First-principles data

1. tetragonal (P42/nmc) HfO2 co-doped with 9.38 at.% Sc and 9.38 at.% V (cation basis), unstressed, disorder represented by a single Hf26Sc3V3O64 quasirandom cell: HSE06 (remark: not checked against measurements; the tetragonal cell is distorted, and is tetragonal only on average; the cell is held, and may deform if free) mean optical permittivity 4.55
2. HfO2 in the monoclinic P21/c phase, V substituting on 12.5% of cation sites and N on 6.25% of anion sites, unstressed, disorder represented by a single Hf28V4O60N4 quasirandom cell: LDA (remark: not checked against measurements) mean optical permittivity 5.56